Simulation summary

RPBE on rescaled r²SCAN geometries run on Ti (space group P6_3/mmc, hexagonal), free-standing [0001] nanowire (d = 0.79 nm), 13 atoms in one repeat length (remark: partly reconstructed from the ideal cut; a lower magnetic state may have been missed) finished: largest local magnetic moment on any atom = 1.23 μB, minimum local magnetic moment (negative if antiparallel to the largest) = -0.85 μB, sum of local magnetic moments per 13-atom cell = 0.97 μB